{"compound": "the gas-phase reaction TaH5 + H2S → TaH4(SH) + H2", "method": "transition-state theory on PBE0-D3(BJ)", "remark": "not checked against measurements; the reactants first form a complex; the barrier from the reactants' complex may be much higher", "log10 of the rate per molecule in s⁻¹ under 100 Pa of the co-reactant (200 °C)": 6.0, "log10 of the rate per molecule in s⁻¹ under 100 Pa of the co-reactant (300 °C)": 5.4, "log10 of the rate per molecule in s⁻¹ under 100 Pa of the co-reactant (400 °C)": 5.1}
{"compound": "gas-phase reaction CoCl2(tmeda) + SiH4 → CoHCl(tmeda) + SiH3Cl", "system": "tmeda: tetramethylethylenediamine", "method": "transition-state theory on ωB97M(2)//PBE0-D3(BJ)", "remark": "not checked against measurements; oxidative addition wasn't searched", "log10 of the rate per molecule in s⁻¹ under 100 Pa of the co-reactant (200 °C)": -10.8, "log10 of the rate per molecule in s⁻¹ under 100 Pa of the co-reactant (300 °C)": -8.5, "log10 of the rate per molecule in s⁻¹ under 100 Pa of the co-reactant (400 °C)": -6.9}
{"compound": "gas-phase reaction PF3 + NH3 → PF2(NH2) + HF", "method": "transition-state theory on ωB97M-V//PBE0-D3(BJ)", "remark": "not checked against measurements; the barrier from the reactants' complex may be much higher", "log10 of the rate per molecule in s⁻¹ under 100 Pa of the co-reactant (200 °C)": -9.6, "log10 of the rate per molecule in s⁻¹ under 100 Pa of the co-reactant (300 °C)": -7.4, "log10 of the rate per molecule in s⁻¹ under 100 Pa of the co-reactant (400 °C)": -5.9}
{"compound": "gas-phase reaction Co(dmap)3 + H2O → Co(OH)(dmap)2 + Hdmap", "system": "dmap: 1-dimethylamino-2-propoxo", "method": "transition-state theory on r2SCAN-D4//PBE0-D3(BJ)", "remark": "not checked against measurements; the saddle lies below the separated products; a ground state's spin is unsure; the barrier from the reactants' complex may be much higher", "log10 of the rate per molecule in s⁻¹ under 100 Pa of the co-reactant (200 °C)": 1.5, "log10 of the rate per molecule in s⁻¹ under 100 Pa of the co-reactant (300 °C)": 1.6, "log10 of the rate per molecule in s⁻¹ under 100 Pa of the co-reactant (400 °C)": 1.7}
{"compound": "gas-phase reaction Ge2H6 + HF → GeH2(GeH3)F + H2", "method": "transition-state theory on CCSD(T)//PBE0-D3(BJ)", "remark": "not checked against measurements; the barrier from the reactants' complex may be much higher", "log10 of the rate per molecule in s⁻¹ under 100 Pa of the co-reactant (200 °C)": -15.0, "log10 of the rate per molecule in s⁻¹ under 100 Pa of the co-reactant (300 °C)": -11.7, "log10 of the rate per molecule in s⁻¹ under 100 Pa of the co-reactant (400 °C)": -9.3}
{"compound": "gas-phase reaction PH2(tBu) + H2O → PH2(OH) + isobutane", "method": "transition-state theory on ωB97M(2)//PBE0-D3(BJ)", "remark": "not checked against measurements; the barrier from the reactants' complex may be much higher", "log10 of the rate per molecule in s⁻¹ under 100 Pa of the co-reactant (200 °C)": -31.2, "log10 of the rate per molecule in s⁻¹ under 100 Pa of the co-reactant (300 °C)": -25.3, "log10 of the rate per molecule in s⁻¹ under 100 Pa of the co-reactant (400 °C)": -21.2}
{"compound": "the gas-phase reaction V(OiPr)4 + NH3 → V(NH2)(OiPr)3 + iPrOH", "method": "transition-state theory on r2SCAN-D4//PBE0-D3(BJ)", "remark": "not checked against measurements; the barrier from the reactants' complex may be much higher", "log10 of the rate per molecule in s⁻¹ under 100 Pa of the co-reactant (200 °C)": -5.0, "log10 of the rate per molecule in s⁻¹ under 100 Pa of the co-reactant (300 °C)": -3.8, "log10 of the rate per molecule in s⁻¹ under 100 Pa of the co-reactant (400 °C)": -2.9}
{"compound": "gas-phase reaction GaCp + H2O → Ga(OH) + CpH", "method": "transition-state theory on r2SCAN-D4//PBE0-D3(BJ)", "remark": "not checked against measurements; the barrier from the reactants' complex may be much higher", "log10 of the rate per molecule in s⁻¹ under 100 Pa of the co-reactant (200 °C)": -2.7, "log10 of the rate per molecule in s⁻¹ under 100 Pa of the co-reactant (300 °C)": -1.6, "log10 of the rate per molecule in s⁻¹ under 100 Pa of the co-reactant (400 °C)": -0.9}
{"compound": "the gas-phase reaction SiMe2Cl2 + NH3 → SiMeCl2(NH2) + CH4", "method": "transition-state theory on CCSD(T)//PBE0-D3(BJ)", "remark": "not checked against measurements; the barrier from the reactants' complex may be much higher", "log10 of the rate per molecule in s⁻¹ under 100 Pa of the co-reactant (200 °C)": -20.4, "log10 of the rate per molecule in s⁻¹ under 100 Pa of the co-reactant (300 °C)": -16.4, "log10 of the rate per molecule in s⁻¹ under 100 Pa of the co-reactant (400 °C)": -13.6}
{"compound": "the gas-phase reaction PEt3 + NH3 → PEt2(NH2) + C2H6", "method": "transition-state theory on CCSD(T)//PBE0-D3(BJ)", "remark": "not checked against measurements; the barrier from the reactants' complex may be much higher", "log10 of the rate per molecule in s⁻¹ under 100 Pa of the co-reactant (200 °C)": -30.1, "log10 of the rate per molecule in s⁻¹ under 100 Pa of the co-reactant (300 °C)": -24.4, "log10 of the rate per molecule in s⁻¹ under 100 Pa of the co-reactant (400 °C)": -20.3}
{"compound": "gas-phase reaction IrF6 + NH3 → IrF5(NH2) + HF", "method": "transition-state theory on PBE0-D3(BJ)", "remark": "not checked against measurements; the barrier from the reactants' complex may be much higher", "log10 of the rate per molecule in s⁻¹ under 100 Pa of the co-reactant (200 °C)": -5.9, "log10 of the rate per molecule in s⁻¹ under 100 Pa of the co-reactant (300 °C)": -3.9, "log10 of the rate per molecule in s⁻¹ under 100 Pa of the co-reactant (400 °C)": -2.5}
{"compound": "the gas-phase reaction Ru(Me-amd)2 + H2O → Ru(OH)(Me-amd) + HMe-amd", "system": "Me-amd: N,N'-dimethylacetamidinato", "method": "transition-state theory on ωB97M-V//PBE0-D3(BJ)", "remark": "not checked against measurements; the saddle lies below the separated products; the barrier from the reactants' complex may be much higher", "log10 of the rate per molecule in s⁻¹ under 100 Pa of the co-reactant (200 °C)": -4.5, "log10 of the rate per molecule in s⁻¹ under 100 Pa of the co-reactant (300 °C)": -2.0, "log10 of the rate per molecule in s⁻¹ under 100 Pa of the co-reactant (400 °C)": -0.3}
{"compound": "gas-phase reaction HfF4 + H2O → HfF3(OH) + HF", "method": "transition-state theory on r2SCAN-D4//PBE0-D3(BJ)", "remark": "not checked against measurements; the saddle lies below the separated products; the barrier from the reactants' complex may be much higher", "log10 of the rate per molecule in s⁻¹ under 100 Pa of the co-reactant (200 °C)": 3.0, "log10 of the rate per molecule in s⁻¹ under 100 Pa of the co-reactant (300 °C)": 3.6, "log10 of the rate per molecule in s⁻¹ under 100 Pa of the co-reactant (400 °C)": 3.6}
{"compound": "gas-phase reaction SiMe3(OEt) + HF → SiMe3F + EtOH", "method": "transition-state theory on PBE0-D3(BJ)", "remark": "not checked against measurements; the barrier from the reactants' complex may be much higher", "log10 of the rate per molecule in s⁻¹ under 100 Pa of the co-reactant (200 °C)": -5.3, "log10 of the rate per molecule in s⁻¹ under 100 Pa of the co-reactant (300 °C)": -4.0, "log10 of the rate per molecule in s⁻¹ under 100 Pa of the co-reactant (400 °C)": -3.1}
{"compound": "the gas-phase reaction ZrH4 + NH3 → ZrH3(NH2) + H2", "method": "transition-state theory on CCSD(T)//PBE0-D3(BJ)", "remark": "not checked against measurements; the reactants first form a complex; the barrier from the reactants' complex may be much higher", "log10 of the rate per molecule in s⁻¹ under 100 Pa of the co-reactant (200 °C)": 6.3, "log10 of the rate per molecule in s⁻¹ under 100 Pa of the co-reactant (300 °C)": 5.9, "log10 of the rate per molecule in s⁻¹ under 100 Pa of the co-reactant (400 °C)": 5.7}
{"compound": "gas-phase reaction WCp2H2 + H2O → WCp2H(OH) + H2", "method": "transition-state theory on r2SCAN-D4//PBE0-D3(BJ)", "remark": "not checked against measurements; the barrier from the reactants' complex may be much higher", "log10 of the rate per molecule in s⁻¹ under 100 Pa of the co-reactant (200 °C)": -17.9, "log10 of the rate per molecule in s⁻¹ under 100 Pa of the co-reactant (300 °C)": -14.3, "log10 of the rate per molecule in s⁻¹ under 100 Pa of the co-reactant (400 °C)": -11.8}
{"compound": "the gas-phase reaction TiCl4 + NH3 → TiCl3(NH2) + HCl", "method": "transition-state theory on r2SCAN-D4//PBE0-D3(BJ)", "remark": "not checked against measurements; the barrier from the reactants' complex may be much higher", "log10 of the rate per molecule in s⁻¹ under 100 Pa of the co-reactant (200 °C)": -4.4, "log10 of the rate per molecule in s⁻¹ under 100 Pa of the co-reactant (300 °C)": -3.1, "log10 of the rate per molecule in s⁻¹ under 100 Pa of the co-reactant (400 °C)": -2.1}
{"compound": "gas-phase reaction V(NEtMe)4 + NH3 → V(NH2)(NEtMe)3 + HNEtMe", "method": "transition-state theory on r2SCAN-D4//PBE0-D3(BJ)", "remark": "not checked against measurements; the barrier from the reactants' complex may be much higher", "log10 of the rate per molecule in s⁻¹ under 100 Pa of the co-reactant (200 °C)": -5.8, "log10 of the rate per molecule in s⁻¹ under 100 Pa of the co-reactant (300 °C)": -4.5, "log10 of the rate per molecule in s⁻¹ under 100 Pa of the co-reactant (400 °C)": -3.6}
{"compound": "gas-phase reaction NiCp2 + NH3 → NiCp(NH2) + CpH", "method": "transition-state theory on CCSD(T)//PBE0-D3(BJ)", "remark": "not checked against measurements; the program warned about an electronic state; the barrier from the reactants' complex may be much higher", "log10 of the rate per molecule in s⁻¹ under 100 Pa of the co-reactant (200 °C)": -14.5, "log10 of the rate per molecule in s⁻¹ under 100 Pa of the co-reactant (300 °C)": -11.4, "log10 of the rate per molecule in s⁻¹ under 100 Pa of the co-reactant (400 °C)": -9.2}
{"compound": "the gas-phase reaction BH3 + NH3 → BH2(NH2) + H2", "method": "transition-state theory on ωB97M(2)//PBE0-D3(BJ)", "remark": "not checked against measurements; the barrier from the reactants' complex may be much higher", "log10 of the rate per molecule in s⁻¹ under 100 Pa of the co-reactant (200 °C)": -0.8, "log10 of the rate per molecule in s⁻¹ under 100 Pa of the co-reactant (300 °C)": -0.1, "log10 of the rate per molecule in s⁻¹ under 100 Pa of the co-reactant (400 °C)": 0.4}
{"compound": "the gas-phase reaction B(NEt2)3 + H2S → B(NEt2)2(SH) + HNEt2", "method": "transition-state theory on PBE0-D3(BJ)", "remark": "not checked against measurements; the barrier from the reactants' complex may be much higher", "log10 of the rate per molecule in s⁻¹ under 100 Pa of the co-reactant (200 °C)": -5.5, "log10 of the rate per molecule in s⁻¹ under 100 Pa of the co-reactant (300 °C)": -4.1, "log10 of the rate per molecule in s⁻¹ under 100 Pa of the co-reactant (400 °C)": -3.1}
{"compound": "gas-phase reaction SiH2(NMe2)2 + HF → SiHF(NMe2)2 + H2", "method": "transition-state theory on CCSD(T)//PBE0-D3(BJ)", "remark": "not checked against measurements; the barrier from the reactants' complex may be much higher", "log10 of the rate per molecule in s⁻¹ under 100 Pa of the co-reactant (200 °C)": -9.7, "log10 of the rate per molecule in s⁻¹ under 100 Pa of the co-reactant (300 °C)": -7.7, "log10 of the rate per molecule in s⁻¹ under 100 Pa of the co-reactant (400 °C)": -6.2}
{"compound": "gas-phase reaction WO2Cl2 + NH3 → WO2Cl(NH2) + HCl", "method": "transition-state theory on r2SCAN-D4//PBE0-D3(BJ)", "remark": "not checked against measurements; the barrier from the reactants' complex may be much higher", "log10 of the rate per molecule in s⁻¹ under 100 Pa of the co-reactant (200 °C)": -3.1, "log10 of the rate per molecule in s⁻¹ under 100 Pa of the co-reactant (300 °C)": -2.1, "log10 of the rate per molecule in s⁻¹ under 100 Pa of the co-reactant (400 °C)": -1.3}
{"compound": "gas-phase reaction MoO2(Me-amd)2 + NH3 → MoO2(NH2)(Me-amd) + HMe-amd", "system": "Me-amd: N,N'-dimethylacetamidinato", "method": "transition-state theory on CCSD(T)//PBE0-D3(BJ)", "remark": "not checked against measurements; the saddle lies below the separated products; the barrier from the reactants' complex may be much higher", "log10 of the rate per molecule in s⁻¹ under 100 Pa of the co-reactant (200 °C)": -1.9, "log10 of the rate per molecule in s⁻¹ under 100 Pa of the co-reactant (300 °C)": -1.3, "log10 of the rate per molecule in s⁻¹ under 100 Pa of the co-reactant (400 °C)": -0.9}